First-principles data

Within r2SCAN+U, FeAlBO4 [Pnma, No. 62] is found to have a magnetic moment per atom of 0.00 μB/atom.